DFT results

With r2SCAN+rVV10, we obtain for a freestanding (201)-oriented antipolar Pbca Hf$_{0.5}$Zr$_{0.5}$O$_2$ thin film with a thickness of 8 cation layers (indexing cell: 10.0 × 5.2 × 5.1 Å, cation order: alternating Hf/Zr planes, H$_2$O coverage: 6 per 75 Å² cell on each face) (remark: not checked against measurements; some molecules are loosely bound and turn easily; sensitive to the arrangement of H; the k-mesh can miss a band edge) a depth of the valence band maximum below the higher of the two surface vacuum levels of 6.85 eV, a depth of the valence band maximum below the lower of the two surface vacuum levels of 6.63 eV, an electron affinity referenced to the higher of the slab's two vacuum levels of 2.40 eV, an electron affinity (EA) on the lower-vacuum-level side of 2.17 eV and a theoretical band gap (counting any surface states) of 4.45 eV.